Crystal  System  Method  Remark  Result
supported Pd_6 cluster on 1L HfS2 (1T polytype)  lowest form found, unreacted with the surface  GGA-PBEsol  the same calculation in r2SCAN+rVV10 missed its lab check; a larger cell may hold a lower, longer shape  Eb/n relative to isolated adatoms (positive = attractive) -0.37 eV; detachment energy of one atom to an isolated adatom -0.63 eV; energy per metal atom referenced to the bulk phase of the metal 0.78 eV; binding energy per atom relative to free atoms (positive = bound) 3.67 eV; fragmentation energy, N → 3 + 3 atoms, both fragments adsorbed -0.67 eV
3-atom Mg cluster on Ru(0001) covered by a full monolayer of H in fcc hollow sites  lowest form found, unreacted with the surface  r2SCAN+rVV10  this method missed its lab check  Eb/n relative to isolated adatoms (positive = attractive) 0.24 eV; detachment energy of one atom to an isolated adatom 0.54 eV; energy per metal atom referenced to the bulk phase of the metal -0.06 eV; binding energy per atom relative to free atoms (positive = bound) 1.87 eV
Co_2/InP(110) (clean surface)  lowest form found, including any reaction with the surface  r2SCAN+rVV10  this method missed its lab check; an atom lies within the surface; it reacts with the surface, and a lower structure may well be missing  Eb/n relative to isolated adatoms (positive = attractive) 0.20 eV
Ti_3 cluster on the clean m-HfO2(-111) surface  lowest form found, unreacted with the surface  GGA-PBEsol  the same calculation in r2SCAN+rVV10 missed its lab check; rests on an intact structure that is metastable against reacting with the surface  Eb/n relative to isolated adatoms (positive = attractive) 1.16 eV; detachment energy of one atom to an isolated adatom 2.23 eV